Computed values

Ta4Al3 (space group P6/mmm), neutral N interstitial defect, 28-atom cell, Al-rich growth conditions / HSE06 (remark: doubtful: it includes the strain energy of another functional's geometry) / energy of formation: -0.73 eV
(100)-oriented CoPtCu2 surface (space group I-4m2), d_slab = 3.7 Å / PBEsol / magnetic moment per atom: 0.49 Bohr magnetons per atom
(0001)-oriented BiAs3 surface (space group R-3m), d_slab = 11.0 Å / PBEsol (remark: doubtful) / workfunction: 4.46 eV
(0001)-oriented Mn surface (space group R-3m), d_slab = 9.9 Å / HSE06 (remark: doubtful: it includes the strain energy of another functional's geometry) / surface formation energy: 2.93 J/m²
NbMo5Pt2 (space group P-4m2) / SevenNet-0 (machine-learned potential) / B0: 244 GPa
Ag4Al3 (space group Cm) / r2SCAN / lattice parameter a: 12.15 Å / b: 2.951 Å / c-axis length: 6.926 Å / D_calc: 7.386 g/cm³ / mean NN distance: 2.760 Å / angle β between the conventional lattice vectors a and c: 112.0 °
Sc2GeN (space group P63/mmc), (10-10) surface, 13.9 Å film / HSE06 / calculated band gap: 0.00 eV
(10-10)-oriented AuRhO2 surface (space group P63/mmc), d_slab = 13.3 Å / HISS+SOC / conduction band minimum below the vacuum level: 3.98 eV
BaZnIn6 (space group P4/mmm), neutral Ba vacancy, supercell size: 32 atoms / HSE12s / electronic density of states near the Fermi level (within about 0.4 eV): 0.282 states/eV per atom
Hf2NbGa (space group P4/mmm) / WC / electronic density of states near the Fermi level (within about 0.2 eV): 0.999 states/eV per atom / Fermi-surface average of vF: 3.606 10⁵ m/s
ScHf2Pt9 (space group P4/mmm), neutral Hf vacancy, 24 atoms per supercell, pure elements as reference / SevenNet-l3i5 (machine-learned potential) / energy of formation: 4.95 eV
Te2As2S (space group R-3m), 2D sheet, 1L nanosheet / MS-PBEl / calculated minimum direct band gap: 1.115 eV
(100)-oriented LaIrRhAs2 surface (space group P4/nmm), d_slab = 8.6 Å / r2SCAN / electronic density of states near the Fermi level (within about 0.2 eV): 0.466 states/eV per atom
ordered Mg0.5Zn0.5S (space group Pna21), neutral Zn-on-Mg antisite, 32 atoms per supercell, pure elements as reference / r2SCAN / energy of formation: 1.38 eV
wolframite-type ScTaO4, substitutional Re on the Ta site, 1 out of 4 / PET-OMat-S (machine-learned potential) / substitution energy: 5.95 eV
VCuGa2 (space group P4/mmm), neutral C interstitial, 32-atom cell, from the pure elements / LDA (remark: doubtful: it includes the strain energy of another functional's geometry) / energy of formation: 1.37 eV
BaHOCl (space group Pnma) / r2SCAN (remark: doubtful: this method may have relaxed the cell to another structure than the given one) / mean atomic volume: 18.1 Å³ per atom
Ca2CdI6 (space group C2/m), 2D sheet, thickness of 2 layers / HSE06+D3 / cleavage energy: 0.12 J/m²
(100)-oriented CdSeO4 surface (space group Pmn21), d_slab = 9.9 Å / r2SCAN / ionization energy: 8.26 eV
CsCl-type IrAl, substitutional vanadium on the Ir site, 1 out of 16 / PBEsol / electronic density of states near the Fermi level (within about 0.4 eV): 0.265 states/eV per atom / DOS spin polarization near EF: -18.30 % / net magnetic moment of the simulation cell (spin only): 2.964 Bohr magnetons / maximum spin magnetic moment on a single atom: 2.115 Bohr magnetons
(010)-oriented LaInO3 surface (space group P21/m), d_slab = 6.1 Å / HSE06 / mean NN distance: 2.110 Å / geometric slab thickness excluding atomic radii: 4.427 Å / shortest interatomic distance: 2.017 Å
Ta2NbW3C6 (space group Cm) / MS-PBEl / electronic density of states near the Fermi level (within about 0.4 eV): 0.503 states/eV per atom
tetragonal AgInSe2 / r2SCAN / Voigt–Reuss–Hill shear modulus: 13.61 GPa / polycrystalline Young's modulus (Hill): 37.51 GPa / elastic constant C11: 62.34 GPa / elastic constant C12: 45.73 GPa / elastic constant C13: 45.87 GPa / elastic constant C33: 60.47 GPa
InGeBr3 (space group R-3) / PBEsol (remark: doubtful) / conduction-band effective mass: 0.48 m_0